crystal  system  functional  remark  minimum interatomic distance between O of the adsorbed molecule and Al of the substrate surface [angstrom]  height of the precursor Ru atom above the topmost heavy atom of the undisturbed layer [angstrom]  total Bader charge of the adsorbed molecule [e]
amorphous Al2O3 slab terminated by 7.2 F per nm²  tricarbonyl(trimethylenemethane)ruthenium adsorbed on a full inhibitor layer of (dimethylamino)trimethylsilane (bound by SiMe3(NMe2) → SiMe3(NMe2)*; 0.9 per nm²), 1.11 nm² cell  r2SCAN+rVV10  one patch of a glass that a learned potential made; the slab has a lower form  2.53  -1.4  -0.01